revTPSS predicts that Ta2NbSi6 (space group C222) (remark: doubtful: it includes the strain energy of another functional's geometry) has an enthalpy of mixing ΔH_mix from the P6222 end members TaSi2 and NbSi2 of -0.844 meV/atom.